First-principles data

Formula; Space group; Case; Functional; Remark; Formation energy [eV atom⁻¹]; observed
FePt6Cu; I4/mmm; -; BEEF-vdW; doubtful: it includes the strain energy of another functional's geometry; -0.11; -
monoclinic Cu₂CdSiS₂Se₂; C2, monoclinic; -; PET-MAD-S 1.6 (machine-learned potential); -; -0.57; -
monoclinic SnHg₅S₃TeSe₂; Cm, monoclinic; -; r²SCAN; doubtful; -0.17; -
Pt3AgAu; Cm; Cm order; r²SCAN; -; -0.01; -
tetragonal VCuSn₂; P4/mmm, tetragonal; -; HSE; "not the ground state; doubtful: it includes the strain energy of another functional's geometry"; 0.24; -
tetragonal Ta₃HfO₈; I4/mmm, tetragonal; -; HSE; doubtful: the cell's symmetry or starting geometry may have kept it from a lower structure; -2.60; -
cubic CeGaO₃; Pm3̄m, cubic; -; HSE; doubtful: it includes the strain energy of another functional's geometry; -2.90; -
orthorhombic CaCoOS; Cmc2₁, orthorhombic; -; GGA-PBEsol; -; -1.61; -
rhombohedral AgMnSe₂; R3m, rhombohedral; -; RPA@PBEsol; doubtful: it includes the strain energy of another functional's geometry; -0.39; -
Ca2Au4GaGe3; P-4m2; -; MACE-MPA-0 (machine-learned potential); -; -0.48; -
pyrochlore Sc₂Si₂O₇; Fd3̄m, cubic; -; DFT-LDA; -; -3.53; -
triclinic C₆H₄F₄I₂N₂; P1̄, triclinic; -; r²SCAN+rVV10; doubtful: it includes the strain energy of another functional's geometry; -0.48; -
monoclinic WPt₃S₈; C2/m, monoclinic; -; r²SCAN+rVV10; -; -0.48; -
monoclinic CdV₂S₆; C2/m, monoclinic; -; DFT-LDA; doubtful: it includes the strain energy of another functional's geometry; -0.67; -
trigonal ordered Mg₀.₅Zn₀.₅S; P3m1, trigonal; -; PBEsol+D3(BJ); -; -1.17; -
trigonal Sc₂BiSb; P3m1, trigonal; P3m1 order with 12% unlike pairs; MACE-MPA-0 (machine-learned potential); -; -0.81; -
tetragonal Sn₅SSe₃Te; I4mm, tetragonal; -; PET-OMAD-S (machine-learned potential); -; -0.39; -
hexagonal Nb₆FeSb₂; P6̄2m, hexagonal; -; OFR2; doubtful: it includes the strain energy of another functional's geometry; -0.16; -
CsPo; Pbam; -; optB88-vdW; doubtful: it includes the strain energy of another functional's geometry; -0.98; -
hexagonal Hf₄C₂AsSe; P6̄m2, hexagonal; -; r²SCAN; -; -1.26; -
trigonal Mn₂Ga₂Se₅; P3̄m1, trigonal; -; BEEF-vdW; not the ground state; -0.54; -
PbCdTe2; P3m1; -; r²SCAN; -; -0.40; -
tetragonal Bi₂O₂Te; I4/mmm, tetragonal; -; rMS-RPBEl; doubtful: it includes the strain energy of another functional's geometry; -0.72; -
hexagonal Sn₄N₂TeSe; P6̄m2, hexagonal; -; r²SCAN; -; 0.35; -
tetragonal Ca₂Y₂O₄IBr; P4mm, tetragonal; -; BEEF-vdW; doubtful: it includes the strain energy of another functional's geometry; -2.97; -
hexagonal CaNi₃CuB; P6/mmm, hexagonal; -; r²SCAN; -; -0.33; -
tetragonal Ni₃Al; I4/mmm, tetragonal; -; WC; doubtful: it includes the strain energy of another functional's geometry; -0.41; Ni3Al (L1_2, Pm-3m): formation enthalpy -36.6 kcal/mol
tetragonal CrNi₆Bi; P4/mmm, tetragonal; -; r²SCAN; -; 0.13; -
trigonal PbSn₂Se₂Te; P3m1, trigonal; -; GGA-PBEsol; -; -0.42; -
V5MoSi2; P-4m2; -; RPA@r²SCAN; doubtful: it includes the strain energy of another functional's geometry; -0.44; -
tetragonal Sr₆AgIn; I4/mmm, tetragonal; -; GGA-PBEsol; -; -0.16; -
hexagonal BaRh₃Cd₂; P6/mmm, hexagonal; -; r²SCAN+SOC; -; -0.15; -